DFT results

- CoNi5 (space group P-62m), (0001) plane strained biaxially by -1%: CHGNet 0.3.0 (machine-learned potential) energy difference ΔE with respect to the unstrained lattice 2.396 meV atom⁻¹, mean in-plane stress σ∥ (positive = tensile) -3.771 GPa